Ag₃VO₄ (silver orthovanadate) [P1, triclinic], no spin by DFT-r2SCAN => density 6.03 g/cc, cohesive energy Ec 4.29 eV per atom